Computed values

Task: estimate the PBEsol ΔSCF on r²SCAN+rVV10 geometries result for a Si atom (in C3H9Si; bonded to 3 C, and to O of the surface) of the adsorbed product of the step O-H* + SiMe3(NMe2) → O-SiMe3* + HNMe2 on dried a-SiO2 with strained, exposed Si atoms and 1.4 free OH groups per nm² (surface coverage 0.69 nm⁻²) (remark: its lab check passed, but had no case like this; one small patch, and a learned potential made the glass; the surface is metastable, as it has a lower form; the product may have lower forms).
Answer: binding energy E_b of the silicon 2p3/2 level with respect to the vacuum level of the surface without adsorbates (calibrated to one measured line) 106.27 eV and silicon 2p3/2 core-electron binding energy shift (ΔCEBE) from the same level in the substrate -2.30 eV